Computed values

## CoZnBaF6 [C2/c, monoclinic]
r²SCAN+U results
calculated band gap: 4.00 eV